Within r²SCAN+D3(BJ), a 2D slab of Pt₃VS₄Se₄ in Pm (1 layer) (remark: doubtful) is found to have a VBM depth below vacuum of 5.7 eV.